Computed values

Crystal; Space group; Theory; Drift velocity of electrons at 100 kV/cm [10⁷ cm/s]
Ge3SiS8; P-42m; ensemble Monte Carlo (on r2SCAN's valleys corrected by HSE06); 1.10